Simulation summary

compound & space group & case & theory & result & observed \\
\hline
Zr2TiGeO8 & Cm & -2.4% isotropic strain within the (010) plane & DFT (r2SCAN) & cell volume per atom 13 Å³/atom & - \\
alpha-quartz GeO2 & P3221 & - & HSE06@PBE & calculated E_g^dir 5.352 eV & band gap = 6.6 eV (hexagonal, quartz type) \\